First-principles data

Crystal  Space group  Case  Method  Remark  Result
AsIn2P  R3m, no. 160  substitutional Cd impurity at the In site (Cd_{In}) (next to 3 As and 1 P), in-plane biaxial strain of +3%, (0001) orientation (pseudocubic {111}), 1-in-14 substitution  PBE  -  computed gap between filled and empty levels 0.000 eV
ScGaAlN3  Imm2  neutral N vacancy (site 2 of 3), 30-atom cell, from the pure elements  PET-OMat-S (machine-learned potential)  -  formation energy 3.05 eV
Ba3HfTi2O9  Pmm2  neutral Ba vacancy (site 2 of 2), 30-atom cell, from the pure elements  r²SCAN  doubtful: it includes the strain energy of another functional's geometry  formation energy 10.04 eV
Ge6S5Te  -  sheet  PBE  -  formation energy -0.18 eV/atom